[HSE06 on r²SCAN geometries] a-In-Ga-O (cation ratio In:Ga = 2:1), O atom (bonded to 2 In and 1 Ga; 2.53 Å from the defect) at an O vacancy holding one H (charge -1; as H on metal; the missing O was bonded to 2 In and 2 Ga; nearest metals In at 1.9 Å, Ga at 2.1 Å, In at 2.2 Å, Ga at 2.3 Å and Ga at 3.4 Å) (remark: such values missed their lab check; a learned potential made the glass; it may ionize in a larger cell; metals trap two of the electrons, and in HSE06 such forms are almost never as stable as charge +1; includes a lasting rearrangement of the glass): nuclear quadrupole coupling constant C_Q of ¹⁷O = 5.36 MHz
[HISS] HfO2 (Pca21), In on Hf's site, net spin 1 μB at charge 0 and 0 μB at charge -1 (remark: the same atoms are lower as another defect; such values missed their lab check): PL band width W(0 K) for electron capture by the 0 state = 0.54 eV
[transition-state theory on HSE06-D3(BJ)//r²SCAN+rVV10 with a CCSD(T) cluster correction] α-cristobalite SiO2(101) with 4.9 single silanols per nm², etch step (*NH)SiF2(CH3) + H2O(g) → *NH2 + SiF2(CH3)(OH)(g) (H2O breaking the last Si-N back bond), 1.63 nm² cell (remark: r2SCAN+rVV10 missed its lab check on barriers): log10 of the reaction rate per free site in s⁻¹ from the gas phase at 1 Torr and 25 °C = -10.7, log10 of the reaction rate per free site in s⁻¹ from the gas phase at 1 Torr and 250 °C = -5.2, log10 of the reaction rate per free site in s⁻¹ from the gas phase at 1 Torr and 600 °C = -2.2, log10 of the rate constant in s⁻¹ for reaction from the adsorbed state at 25 °C = -9.4, log10 of the rate constant in s⁻¹ for reaction from the adsorbed state at 250 °C = 0.1, log10 of the rate constant in s⁻¹ for reaction from the adsorbed state at 600 °C = 5.2
[RPBE] Mn in place of Ni at the NiAl(110)/Ta(110) (bcc) coincidence interface, 0.70 nm² of interface per solute atom, supercell with 2:3 surface cells, rotation angle 0°, in-plane strains in Ta of 0.1% and 0.1% (remark: the same calculation in r2SCAN missed its lab check; an idealized interface, with no sites tried inside the Ta; the conductor would break within itself first): free-surface minus interface segregation energy per solute atom (Rice-Wang, negative = embrittling), with the solute on the Ta fracture surface = 0.72 eV
[rev-vdW-DF2] CH3N(CH3)CH2CHNCH3(ads) → CH3N(CH3)CH2CHNCH2(ads) + H(ads) on Al-terminated NiAl(100): TS C···H distance (bond cleavage) = 1.75 Å, magnitude of the TS imaginary frequency with the slab atoms held fixed = 419 1/cm, q_ads(TS), net Bader charge = -1.77 e, ΔZPE‡ (forward) = -0.15 eV
[r²SCAN ΔSCF on r²SCAN+rVV10 geometries] bare Rh(111), Ti atom (bonded to 4 Br, and to 4 Rh of the surface) of intact adsorbed TiBr4, coverage 1.01 per nm² (remark: its lab check passed, but had no case like this; partly dissociated, with a bond stretched by over 18%; its calibration, in a metal, may not carry over; less sure for a transition metal in a compound): Ti 2p3/2 binding energy (referenced to the Fermi level, calibrated to one measured line) = 454.70 eV
[DFT-HSE06] interstitial H near the interface of amorphous HfO2 on amorphous Al2O3, 1.1 Å into the amorphous Al2O3 from interface 1, bonded to 1 O at charge +1, bonded to 1 Al + 1 Hf at charge -1, Fermi level at the VBM of amorphous HfO2, against H2 molecules (remark: one site in one model; its depth differs with its charge; not checked against measurements): E_f (q = +1) = -3.17 eV
[DD-PBE0 on HSE06 geometries] 4H-SiC, Re_Si, 4H polytype, charge 0, spin 1/2, on the hexagonal site of Si, about Cs symmetry, nucleus: Re with 4 C at 2.00 to 2.01 Å, part of the defect and with the most spin (remark: a mean over unlike nuclei or directions): Voronoi spin population of the atom = 0.712 electrons
[LAK on r²SCAN geometries] monoclinic Ga2O3 (β phase, C2/m) with a substitutional As density of 6.3×10²⁰/cm³ (1.67% of the Ga lattice sites), ordered array of neutral impurities, 6 nearest-neighbor O, pure host's r2SCAN lattice, local symmetry Cs, spin-orbit coupling neglected (remark: not checked against measurements; another form is close in energy, and other methods may prefer it): ΔEC on doping, lowest sublevel of the split edge = -1.633 eV, spectral weight of the lowest level of the split conduction band edge = 12 %, ΔEC on doping, 2nd-lowest sublevel of the split edge = 0.165 eV, spectral weight carried by the second-lowest level arising from the conduction-band-edge splitting = 87 %
[rev-vdW-DF2] the reaction H2O2* → OOH* + H* on Ir(111) precovered with 3.1 acac per nm², 1.61 nm² cell, acac: acetylacetonate (remark: the layer has a lower arrangement that the search missed; the search may have missed a lower arrangement of the layer): TS O···H distance (bond cleavage) = 1.36 Å, magnitude of the TS imaginary frequency with the slab atoms held fixed = 700 1/cm, q_ads(TS), net Bader charge = -0.24 e, ΔZPE‡ (forward) = -0.17 eV
[r²SCAN+rVV10] bilayer of α-In2Se3-type Al2Te3 (fourfold side down) in AbBcA CbBaC stacking, stacking written from the bottom layer up, anion sites capitalized (remark: not checked against measurements; rough, as the gap is nearly or fully closed): calculated band gap Eg = 0.04 eV
[rev-vdW-DF2] cyclo[CH2CH2CH2CH2CH2CH2](ads) on Pt(111): adsorption-induced change in zero-point energy = -0.09 eV, Bader charge on the adsorbate (net) = 0.14 e, ΔΦ_ads at an area of 1.29 nm² per adsorbate = -0.72 eV, highest unscaled harmonic adsorbate frequency ω_max = 2971 1/cm
[HSE06 on HSE06+D3(BJ) geometries] a-SiO2 on monolayer MoS2, S atom (bonded to 3 Mo at 2.35 to 2.36 Å; 1.0 Å from the defect's centre; 1.8 Å into the monolayer MoS2 from the interface) at an S vacancy (charge +1; spin moment 1 μB; 1.5 Å into the monolayer MoS2 from the interface) in a stack (remark: one small model of the interface; includes a wider rearrangement of the stack; atoms move off their sites): ground-state intrinsic atomic orbital charge q_IAO of S = -0.17 e
[LDA on r²SCAN+rVV10 geometries] capacitor at V = 0 (film: wurtzite Al0.67Sc0.33N (0001), both electrodes: TiN (111) with Ti termination), 8 cation planes thick, ordered alloy with zigzag chains of the rarer cation, rock-salt TiN strained to fit the film, abrupt single-domain model, with 1/3 N removed and 1/3 O added for each outermost cation at its top interface, polarized toward the top interface (remark: the same calculation in HSE06 missed its lab check; the electrode is strained by up to 5.6%): electron barrier Φe at the interface with negative bound polarization charge = 0.46 eV, electron injection barrier at the electrode to which the polarization points = 0.61 eV, hole injection barrier at the electrode from which the polarization points away = 2.31 eV, hole Schottky barrier height with polarization pointing toward the interface = 2.16 eV
[DFT-r2SCAN] amorphous 2:3:1 indium-gallium-zinc oxide, O atom (bonded to 1 In and 2 Ga at 1.82 to 2.18 Å), quenched structure 6, no defects (remark: such values missed their lab check; a learned potential made the glass): nuclear quadrupole coupling constant C_Q of ¹⁷O = 3.74 MHz, EFG asymmetry parameter η = 0.42
[DFT-r2SCAN] NiSi (Pnma, No. 62), self-supporting film (orientation (001), thickness 1.11 nm), atomic layers: 16, termination: Si on Ni (both surfaces), as-cut outer layer spacing: 0.59 Å, adsorbate: O (ordered, top surface), coverage: 5.9 atoms/nm², temperature: 300 K, current direction: [100] (remark: not checked against measurements): conductance per unit width in the ballistic limit = 7.06 G₀/nm, area-specific ballistic conductance G_bal/A = 0.491 ×10¹⁵ S/m², (G_bal/A)/(G_bal/A)_bulk = 0.759, CRTA conductivity divided by the bulk value at identical τ = 0.497, ballistic conductance relative to the clean film along the same crystal direction = 1.08
[BEEF-vdW on rev-vdW-DF2 geometries] bare AlN(10-10) surface, ordered monolayer of the sulfonic acid C6H6O3S (R-SO3H → RSO3* + H*, R = phenyl, H* on a surface anion), 3.24 molecules/nm², 1 per cell (remark: this kind of calculation missed its lab check; such changes were mostly too negative): ΔΦ (vacuum level shift, no band bending) = -1.46 eV
[DFT-r2SCAN] β-Si3N4, Mg_Si–C_Si center, ground-state structure at each charge state q (remark: not checked against measurements): lowest eigenvalue of the elastic dipole tensor in charge state 0 (positive for lattice expansion) = -10.7 eV, middle principal value of the elastic dipole tensor Pij at q = 0 (positive = expands the crystal) = -1.1 eV, elastic dipole tensor, max. principal value (q = 0, > 0 for expansion) = 21.0 eV
[r²SCAN+rVV10] Si(111) with a full layer of Br, one on each top Si atom, etch step (*Si)3SiBr + F(g) → Si-F-Si, with the radical bridging the two atoms whose bond has parted (F• breaking the Si-Si back bond), 1.15 nm^2 surface supercell (remark: its electronic state is in doubt): length of the newly formed Si-F bond in the product = 1.72 Å
[harmonic transition-state theory on RPBE//rev-vdW-DF2] reaction SiH4* → SiH3* + H* on Ni-terminated δ-Ni2Si(100) (axes b < a < c) precovered with 5.7 Cl per nm², cell cross-section 1.05 nm^2: log10(k1/s⁻¹), forward step, T = 200 °C = 8.4, log10(k1/s⁻¹), forward step, T = 300 °C = 9.2, log10(k1/s⁻¹), forward step, T = 400 °C = 9.8, log10 of the reverse reaction rate per site in s⁻¹ at unit coverages and 300 °C = 8.2, log10 of the reactive sticking coefficient at 300 °C, neglecting site blocking by the layer = -1.6
[r²SCAN + transition-state theory] hydrogen interstitial (H_i) in amorphous InGaZnO4, model 6 (168 atoms/cell) (remark: a learned potential made the glass; the activation energy is too high, to judge by measurements): lg(D / cm² s⁻¹) at 100 °C for q = +1 = -18.4, lg(D / cm² s⁻¹) at 200 °C for q = +1 = -14.9, lg(D / cm² s⁻¹) at 300 °C for q = +1 = -12.6, lg(D / cm² s⁻¹) at 400 °C for q = +1 = -11.0
[DFT-r2SCAN] cubic Y2O3 (Ia-3, No. 206), Bi_Y, at the Y site with 6 O neighbors (average distance 2.28 Å), spin moment 0 μB in the +2 charge state and 1 μB in the +1 charge state (remark: one charge is never the lowest (negative U); such values missed their lab check): Franck–Condon relaxation energy in charge state +2 after a vertical transition from charge state +1 = 1.11 eV, Huang–Rhys factor in charge state +2, starting from the geometry of charge state +1 = 18, effective phonon frequency ħΩ for charge state +2 in the +2/+1 configuration coordinate diagram = 56 meV, Franck–Condon relaxation energy in charge state +1 after a vertical transition from charge state +2 = 1.25 eV, Huang–Rhys factor in charge state +1, starting from the geometry of charge state +2 = 22, effective phonon frequency ħΩ for charge state +1 in the +2/+1 configuration coordinate diagram = 52 meV
[PBEsol ΔSCF on r²SCAN+rVV10 geometries] pristine tantalum (110) substrate, surface Ta atom (bonded to H and 10 Ta, and to C and Ga of the adsorbate; 0.3 Å above the adsorbate-free surface's top heavy atom) beside the adsorbed product of the step GaMe3 → GaMe2* + Me*, coverage = 0.81/nm2 (remark: its lab check passed, but had no case like this; the product may have lower forms): Ta 4f7/2 binding energy (referenced to the Fermi level, calibrated to one measured line) = 22.25 eV, ΔEB(Ta 4f7/2) relative to the substrate line = 0.68 eV
[r²SCAN-D4//ωB97X-D3(BJ)] gas-phase ligand exchange Sc(Me-amd)3 + BH3 → ScH(Me-amd)2 + BH2N(C(CH3)(NCH3))(CH3), Me-amd: N,N'-dimethylacetamidinate (remark: not checked against measurements; a lower saddle may exist): relative enthalpy ΔH of the singlet TS in step 2 of 2 at 298 K (separated reactants as zero) = 6.5 kJ/mol
[DFT-HSE06] Ti vacancy in a stack of amorphous HfO2 and amorphous SiO2 between TiN(001) electrodes with 1.7 more O per nm², 4.2 Å inside the electrode from interface 1 (with the amorphous HfO2), at a site bonded to 6 N, 8.6×10¹³ per cm² (remark: one site in one model; only its sign was checked against measurements): Δφbn (positive if EWF rises) = -0.04 eV
[DFT-PBEsol] hydroxylated m-ZrO2(-111) with 4.5 bridging OH/nm², band of the Hf-O stretch of O bonded to Hf and Zr (one mode per cell) at the reacting site before the step O-HfCl3* + H2O → O-HfCl2(OH)* + HCl (earlier: HfCl4 binds at O-H and loses Cl as HCl), supercell cross-section 1.3 nm²: bond length averaged over the stretching bonds = 1.896 Å
[LAK on r²SCAN geometries] amorphous 3:1:1 indium-gallium-zinc oxide, O atom (bonded to 2 In and 2 Zn; 2.61 Å from the defect) at interstitial H (charge -1; as a hydroxyl; nearest metals Zn at 2.3 Å, In at 2.5 Å, Zn at 2.5 Å, In at 2.7 Å and In at 3.0 Å) (remark: such values missed their lab check; a learned potential made the glass; metals trap two of the electrons, and in HSE06 such forms are almost never as stable as charge +1): nuclear quadrupole coupling constant C_Q of ¹⁷O = 2.73 MHz
[HSE06 on r²SCAN geometries] amorphous-phase Ga2O3, O atom (bonded to 3 Ga; 2.74 Å from the defect) at interstitial H (charge -1; as a hydroxyl; nearest metals Ga at 2.4 Å, Ga at 2.6 Å, Ga at 3.0 Å, Ga at 3.4 Å and Ga at 3.4 Å) (remark: such values missed their lab check; a learned potential made the glass; metals trap two of the electrons; includes a lasting rearrangement of the glass): nuclear quadrupole coupling constant C_Q of ¹⁷O = 5.84 MHz
[r²SCAN on HSE06 geometries] rock salt MgO, Na_Mg–N_O center, charge -1, spin 1/2, about C4v symmetry, nucleus: Mg with 5 O at 2.05 to 2.11 Å and 1 N at 2.10 Å, 2.1 Å from the atom with the most spin (remark: the isotropic part lacks core polarization): A_iso(²⁵Mg) = -11.2 MHz, anisotropic ²⁵Mg hyperfine coupling constant b (A∥ = a + 2b) = -2.71 MHz
[transition-state theory on rev-vdW-DF2//r²SCAN+rVV10] hydroxylated rutile SnO2(110) with 4.7 terminal and 4.7 bridging OH groups per nm², reaction OH* + NH3 → NH2* + H2O (surface group's replacement), periodic surface cell, 1.29 nm² (remark: not checked against measurements; sensitive to the slab's thickness): log10 of the rate constant in s⁻¹ from the adsorbed state at 300 °C = -6.6, log10 of the rate constant in s⁻¹ from the adsorbed state at 400 °C = -3.8
[ωB97M-V//ωB97X-D3(BJ)] gas-phase ion-pair formation e⁻ + Fe(chd)(CO)3 → Fe(CO)3⁻ + chd⁺ + e⁻, chd: 1,3-cyclohexadiene (remark: not checked against measurements; the double hybrid and the other functionals disagree; a ground state's spin is unsure): thermochemical threshold Eth(0 K) = 8.93 eV
[RPBE on r²SCAN geometries] Nb (Im-3m, No. 229), Cr_Nb (remark: not checked against measurements): E_sol(Cr) vs. bulk Cr = 0.50 eV